DFT results

Calculations on CrRuFe2 intermetallic [#123] (+2.4% uniaxial strain along [110]) with PBEsol+DMFT yield a largest lasting magnetic moment of any d shell in the paramagnetic regime of 0.708 Bohr magnetons, an instantaneous d-shell moment (maximum over sites) of 2.081 Bohr magnetons and a quasi-particle mass in units of the bare band mass of 1.783.

With PBEsol, we obtain for KAlSTe [#24] a calculated density of 3.100 g/cm3, a mean NN distance of 2.596 angstrom, a length of lattice vector a of 6.944 angstrom, a unit-cell parameter b of 7.443 angstrom, a lattice parameter c of 9.360 angstrom and a K-site bond length averaged over the 4 nearest neighbours of 3.291 angstrom.

With r2SCAN, we obtain for Zr2MnIn intermetallic [#123] a transverse acoustic velocity v_T in polycrystalline form of 2.472 km/s and a Debye temperature from elastic constants of 308.8 K.

Calculations on TiNbSe2Te2 [C2/m] with r2SCAN+D3(BJ) yield a formation energy from the elements of -0.83 eV per atom.

With HSE06+D3, we obtain for GeSe2 [P21/c] (on the lattice of SiSe2) a computed E_g^dir of 2.602 eV.

With r2SCAN, we obtain for Mn2Co2Pd2GaAl [#115] a volume of 13.2 Å3/atom.

Calculations on Mn3FePb2F12 [C2] with PBEsol yield a formation energy from the elements of -2.18 eV per atom.

With PET-MAD-S 1.6 (machine-learned potential), we obtain for Al5N2As2Sb [#8] a formation energy from the elements of -0.57 eV per atom.

With r2SCAN+D3(BJ), we obtain for C4Br2F6Te [C2/c] a mean first-shell distance at the Br site of 2.693 angstrom.

With optB88-vdW, we obtain for InAuAs2 (indium gold arsenide) [#12] (+1.6% biaxial strain in the (001) plane) an electronic DOS in a window of about ±0.2 eV centered on the Fermi energy of 0.252 states/eV per atom and a Fermi velocity averaged over the Fermi surface of 8.516 10⁵ m/s.

Calculations on BaZnPb2 intermetallic [#139] with r2SCAN yield a calculated density of 8.519 g/cm3, a mean NN distance of 3.300 angstrom, a length of lattice vector a of 5.181 angstrom, a lattice parameter c of 17.93 angstrom and a mean first-shell distance at the Pb site of 3.471 angstrom.

With AM05, we obtain for Ge5Si10C [P3m1] a computed energy gap of 0.00 eV.

With r2SCAN, we obtain for Pb2TeSe [#99] an electronic DOS in a window of about ±0.4 eV centered on the Fermi energy of 0.250 states/eV per atom.

With PBEsol, we obtain for Sn8Ge7Si [#156] a computed energy gap of 0.00 eV.

Calculations on C12H12N2Te2 [#2] (at 1.5 GPa) with r2SCAN+D3(BJ) (remark: doubtful: the cell isn't fully relaxed) yield an effective mass of electrons of 0.98 m0.

Calculations on C6Br6 [#14] (+1.5% biaxial strain in the (100) plane, other dimensions held) with N12 yield an effective mass of electrons of 0.67 m0.

With HSE06+D3(BJ), we obtain for Ti2PtSe6 [C2/m] (at 1.5 GPa) a computed energy gap of 0.00 eV.

With r2SCAN+SOC, we obtain for Zr2WTi2C5 (zirconium tungsten titanium carbide) [#160] (R3m order with 12% unlike pairs) an electronic DOS in a window of about ±0.4 eV centered on the Fermi energy of 0.210 states/eV per atom.

With rev-vdW-DF2, we obtain for W2Pt2S3Se5 [#6] an electronic DOS in a window of about ±0.4 eV centered on the Fermi energy of 0.234 states/eV per atom.

Calculations on HfSn3S7Se [R3m] (-2.4% biaxial strain in the (0001) plane) with r2SCAN yield an effective mass of electrons of 0.39 m0.

Calculations on In2Ga5Bi7 intermetallic [#160] with LAK yield an electronic DOS in a window of about ±0.4 eV centered on the Fermi energy of 0.104 states/eV per atom.

Calculations on Sr2CoB2O6 [#12] with PBEsol yield a length of lattice vector a of 8.944 angstrom, a unit-cell parameter b of 5.133 angstrom, a lattice parameter c of 6.092 angstrom, a calculated density of 4.748 g/cm3, a mean NN distance of 1.663 angstrom and a conventional unit-cell parameter β of 118.4 degrees.

With SOGGA, we obtain for CrPd [P4/mmm] a total magnetic moment per atom of 0.00 Bohr magnetons per atom.

Calculations on Mg3Y2O6 (magnesium yttrium oxide) [#160] with r2SCAN (remark: doubtful) yield a directionally averaged hole effective mass (harmonic mean) of 4.130 m0.

Calculations on vacancy-ordered double perovskite Cs2TeI6 with HSE06 yield a computed E_g^dir of 2.342 eV, a Hill-averaged shear modulus G_H of 4.09 GPa, a Hill-averaged Young's modulus of 10.41 GPa, an elastic modulus C11 of 11.72 GPa, an elastic modulus C12 of 5.55 GPa and an elastic modulus C44 of 4.95 GPa.

Calculations on Ta3WS6 (tantalum tungsten sulfide) [#146] (+0.8% uniaxial strain along [11-20]) with PBEsol yield an electronic DOS in a window of about ±0.2 eV centered on the Fermi energy of 0.523 states/eV per atom, an elastic strain energy of 0.296 meV/atom and a tension-positive uniaxial stress of 0.652 GPa.

Calculations on LiSrHfNbO6 [#216] with r2SCAN yield a formation energy from the elements of -3.20 eV per atom.

With WC, we obtain for EuMg2Ag4 intermetallic [#139] an electronic DOS in a window of about ±0.2 eV centered on the Fermi energy of 0.706 states/eV per atom, a spin polarisation near the Fermi level of 52.21 % and a largest local magnetic moment (spin contribution) of 6.677 Bohr magnetons.

With r2SCAN, we obtain for WIrO4 [Cmmm] (-0.5% biaxial strain in the (100) plane) a volume of 11.1 Å3/atom.

Calculations on Hf8Zn [I4/mmm] (at 2 GPa) with r2SCAN yield a relative volume variation of -1.819 %.

With LDA, we obtain for CaH2 (calcium hydride) [#225] (+0.5% biaxial strain in the (001) plane) a computed energy gap of 0.00 eV.

With PET-OMat-S (machine-learned potential), we obtain for Eu3MgPt4 intermetallic [#123] (remark: without LO-TO splitting) an ω_max(Γ) of 249 cm^-1.